crystal  symmetry  functional  remark  result  experiment
Al2IrLi  Fm-3m  DFT (r2SCAN)  -  Fermi-level density of states g(E_F) in the presence of SOC 0.38 per eV per atom; SOC-corrected cohesive energy 4.56 eV atom⁻¹  -
Mo4Hf9P  P63/mmc  DFT (r2SCAN)  metallic, and in good metals electrons carry most of the heat  Pugh ratio (K/G) 2.38; longitudinal sound velocity 4.35 km s⁻¹; shear wave velocity 2.26 km s⁻¹; mean sound speed 2.53 km s⁻¹; Debye temperature 278 K; glass limit of κ_lat 0.67 W/(m·K)  -
Nb4SiB  P4/mcc  DFT (r2SCAN)  -  absorptive part ε_2 of the interband dielectric function averaged from 800 to 2500 nm 40  -
Ir2Cd3H12  P1  DFT (r2SCAN)  -  mean Bader basin volume V_Bader of Ir 18.1 Å^3; mean Bader basin volume V_Bader of Cd 17.8 Å^3; mean Bader basin volume V_Bader of H 6.9 Å^3  -
In2NbHf3  Cmmm  DFT (r2SCAN)  -  mean Bader charge on hafnium atoms 0.86 e; mean Bader charge on niobium atoms -0.39 e; mean Bader charge on indium atoms -1.09 e  -
CrCaAs2  R-3m  DFT (r2SCAN)  metallic, and in good metals electrons carry most of the heat  Pugh ratio (K/G) 2.31; longitudinal sound velocity 4.80 km s⁻¹; shear wave velocity 2.51 km s⁻¹; mean sound speed 2.81 km s⁻¹; Debye temperature 305 K; glass limit of κ_lat 0.73 W/(m·K)  -
CdSiP2 (cadmium silicon diphosphide)  I-42d  DFT (r2SCAN)  -  hole eff. mass (ab plane) 0.56 m_e; hole effective mass along c 0.33 m_e  hole mass = 0.7 m_e (chalcopyrite)
MoRb2Cl6  R-3m  r2SCAN+U+rVV10  -  electron density-of-states effective mass 4.3 m_e; conduction band effective density of states N_c at room temperature 2.3e+20 cm⁻³; energy separation to the next conduction band of the same spin 1.14 eV; effective mass (holes) 4.9 m_e; DOS effective mass m*_DOS (holes) 5.4 m_e; effective density of states in the valence band at room temperature 3.2e+20 cm⁻³  -